transition-state theory on r2SCAN on r2SCAN+rVV10 geometries gives one H2O molecule in GeSe$_2$ in non-crystalline form (remark: not checked against measurements; a learned potential made the glass; may hold only below about 10^3 Pa; uncertain by an order of magnitude or more; a real film may be far more permeable; in some cells a lower path may be missing, or the top is approximate, as no saddle converged, or one of the path's saddles is unconfirmed, so the barrier may be too low) a log10 of the permeability in mol/(m s Pa) (dilute gas, 25 °C, median over 5 cells) of -19.2.